Computed values

r2SCAN+rVV10//rev-vdW-DF2 run on elementary step HCOOH* + * → HCO* + OH* on Ir(211) (remark: not checked against measurements) finished: reaction energy (each species adsorbed separately) = -1.03 eV